- the gas-phase dissociative electron attachment e⁻ + InCl(NH3) → In(NH3)⁻ (as loosely held pieces) + Cl: CCSD(T)//ωB97X-D3(BJ) (remark: not checked against measurements) 0 K thermochemical threshold energy 4.34 eV